r2SCAN+rVV10 predicts that the reaction O-[C6H12BO2]* + MoO2Cl2 → O-MoOCl2(O[C6H12BO2])* at a full inhibitor layer of pinacolborane (bound by HBpin + H* → BC6H12O2* + H2; 2.8 per nm²) on amorphous SiO2 with 4.1×10¹⁴ OH/cm² (in-plane cell area 1.45 nm²) (remark: an unconfirmed saddle; one patch of a glass that a learned potential made; the reference layer relaxed to a lower form; the slab has a lower form) has an atoms-in-molecules (AIM) charge of the reacting B atom at the transition state of 2.40 e and an atoms-in-molecules (AIM) charge of the reacting Mo atom at the transition state of 2.56 e.
r2SCAN+rVV10 gives the etch step F2(g) → F (near the surface, with no covalent bond to it) + F (on 1 B) (F2 breaking its F-F bond) on monolayer h-BN (1.35 nm² cell) (remark: charges from the smooth valence density) a Bader effective charge of the reacting B atom at the reaction's saddle point of 2.30 e and a Bader effective charge of the reacting N atom at the reaction's saddle point of -1.91 e.